According to r2SCAN+rVV10, α-PbO2-type TiO2 with 2 Er for Ti and 1 O vacancy in 12 formula units (lowest arrangement found, stress-free) (remark: this method missed its lab check; the rutile cell can't hold a distortion that may lower it; the α-PbO2-type cell is partly reconstructed; these methods wrongly put other TiO2 phases below rutile; the α-PbO2-type cell's phonons weren't tested) has an energy relative to the rutile phase of -78.6 meV per formula unit.
According to r2SCAN with semicore states, an In atom (bonded to 6 O at 2.13 to 2.32 Å) in amorphous In-Ga oxide (In:Ga = 1:1) (defect-free, quenched sample 4) (remark: such values missed their lab check, which had only other elements; a learned potential made the glass) has a quadrupole coupling C_Q of ¹¹⁵In of -223 MHz.
According to r²SCAN, wurtzite Al$_{0.75}$Sc$_{0.25}$N with 8.33% Y on the cation sublattice ((0001) film, +3% biaxial strain, one Al$_{32}$Sc$_{12}$Y$_4$N$_{48}$ SQS) (remark: not checked against measurements) has a static permittivity perpendicular to c (at fixed strain) of 10.31 and a static permittivity along c (at fixed strain) of 15.81.
According to HSE06 on r2SCAN+rVV10 geometries, antipolar orthorhombic (Pbca) HfO$_2$ where Ca occupies 3.12% of the cation sites and the O sublattice has 1.56% compensating and 1.56% uncompensated vacancies (fully relaxed, single Hf$_{31}$CaO$_{62}$ SQS) (remark: not checked against measurements) has an energy relative to the polar Pca21 phase of -9.9 meV per formula unit.
According to PBE0-D3(BJ)/SMD//B3LYP-D4 with 12 explicit outer waters, the displacement of 3 H$_2$O from aqueous [Fe(H$_2$O)$_6$]³⁺ by one C$_3$H$_5$NO$_2$S²⁻ ion to form [Fe(C$_3$H$_5$NO$_2$S)(H$_2$O)$_3$]⁺ (ligand, in any protonation state: L-cysteinate) (remark: the same calculation in ωB97M-V/SMD missed its lab check; the method's mean absolute error on like measurements is 2.2 log units; a ligand is largely a radical, so the oxidation state is only formal) has a log10 of the binding constant at 25 °C of 19.7.
At the DD-PBE0 on HSE06 geometries level, a N vacancy defect in β-silicon nitride (charge 0, spin 1/2, on the N site with 3 Si at a mean 1.73 Å, about Cs symmetry, nucleus: Si with 3 N at 1.73 to 1.74 Å, with the most spin) (remark: the isotropic part lacks core polarization) shows an isotropic ²⁹Si hyperfine coupling a of -797 MHz and an axial ²⁹Si hyperfine coupling b (A∥ = a + 2b) of -49.7 MHz.
According to r²SCAN, S on Si's site next to interstitial O in diamond cubic Si [Fd-3m] (charge 0, Cs symmetry, local vibrational mode: the 2nd highest of 2, mostly of atoms other than the defect's O and S) has a harmonic wavenumber of 533 cm-1, a harmonic wavenumber (64-site cell, one k-point) of 534 cm-1 and a harmonic wavenumber (¹⁸O in place of ¹⁶O at the defect's O) of 532 cm-1.
At the ωB97M-V//ωB97X-D3(BJ) level, the gas-phase ion-pair formation e⁻ + GeMe3(OSiH3) → GeMe3⁺ + SiH3O⁻ + e⁻ (remark: not checked against measurements) shows a thermochemical threshold energy at 0 K of 7.86 eV.